Computed values

α-cristobalite SiO2(101) slab bearing 4.9 single silanols (≡Si-OH) per square nanometer of surface, band of the O-H stretch of OH bonded to Si (one mode per cell) at the reacting site after the step In-O-H* + HfCl4 → In-O-HfCl3* + HCl (earlier: InMe3 binds at O-H and loses Me as CH4, then H2O replaces the grafted group's Me with OH, releasing CH4 (twice)), in-plane cell area of 1.6 nm² / rev-vdW-DF2 (remark: the product may have lower forms) / mean length of the bonds involved in the stretch: 0.972 angstrom
OH-terminated α-Al2O3(0001) with 15.3 bridging OH nm⁻², band of the symmetric Ru-C stretch of CH bonded to two C and Ru (one mode per cell) at the reacting site after the step O-H* + RuCp2 → O-Ru(C5H5)* + CpH, in-plane cell area of 1.4 nm² / rev-vdW-DF2 (remark: the product may have lower forms) / mean length of the bonds involved in the stretch: 2.118 angstrom
amorphous InGaZnO4 with 6.9 OH/nm², band of the O-H stretch of weakly hydrogen-bonded OH bonded to Ga and In (one mode per cell) at the reacting site after the step O-H* + O-SiMe2(NMe2)* → (O)2SiMe2* + HNMe2 (earlier: SiMe2(NMe2)2 binds at O-H and loses NMe2 as HNMe2), in-plane cell area of 1.2 nm² / r²SCAN+rVV10 (remark: one small patch, and a learned potential made the glass; the product may have lower forms) / mean length of the bonds involved in the stretch: 0.968 angstrom / longitudinal interatomic force constant (Cartesian IFC) of the bond: 46.7 eV/Å² / d(H···C): 2.50 angstrom
amorphous HfO2 with 6.7 OH per nm², band of the Hf-O stretch of OH bonded to Hf (2 modes per cell), 1.2 nm² cell / rev-vdW-DF2 (remark: one small patch, and a learned potential made the glass) / mean length of the bonds involved in the stretch: 2.026 angstrom
bare Co(0001), band of the symmetric Hf-Cl stretch of Cl bonded to Hf (one mode per cell) at the reacting site after the step HfCl4 → HfCl3* + Cl*, 0.8 nm² cell / rev-vdW-DF2 (remark: the product may have lower forms) / mean length of the bonds involved in the stretch: 2.377 angstrom
Rh(111) with no preadsorbed species, band of the symmetric Ru-C stretch of CH bonded to two C and Ru (one mode per cell) at the reacting site after the step RuCp2 → Ru(C5H5)* + C5H5*, in-plane cell area of 1.0 nm² / PBEsol (remark: the product may have lower forms) / mean length of the bonds involved in the stretch: 2.218 angstrom
Ru(0001) with no preadsorbed species, band of the antisymmetric W-F stretch of F bonded to Ru and W (one mode per cell) at the reacting site before the step WF4* → WF3* + F* (earlier: WF6 dissociates at its bond to F, then the fragment gives F to the face), in-plane cell area of 1.0 nm² / PBEsol / mean length of the bonds involved in the stretch: 1.945 angstrom
β-Si3N4(0001) with 6.0 NH2 and 6.0 NH per nm², band of the symmetric N-H stretch of NH2 bonded to Hf (the lower in wavenumber of 2 such; one mode per cell) at the reacting site after the step N-HfCl2(NH2)* + NH3 → N-HfCl(NH2)2* + HCl (earlier: HfCl4 binds at N-H and loses Cl as HCl, then NH3 replaces the grafted group's Cl with NH2, releasing HCl), 1.5 nm² cell / PBEsol (remark: the product may have lower forms) / mean length of the bonds involved in the stretch: 1.029 angstrom
Mo(110) with no preadsorbed species, band of the antisymmetric N-H stretch of NH2 bonded to two Mo (2 modes per cell) at the reacting site after the step N2H4 → NH2* + NH2* (N2H4 dissociates at its N-N bond), in-plane cell area of 1.1 nm² / PBEsol (remark: the product may have lower forms) / mean length of the bonds involved in the stretch: 1.027 angstrom
otherwise clean Si(001)-2×1, band of the symmetric Si-H stretch of SiH2 bonded to two Ge (one mode per cell) at the reacting site before the step SiH2* → SiH* + H* (bridging neighbouring atoms of two dimers in one row (Ge and Ge)), 2.4 nm² cell / r²SCAN+rVV10 / mean length of the bonds involved in the stretch: 1.490 angstrom / longitudinal interatomic force constant (Cartesian IFC) of the bond: 16.4 eV/Å²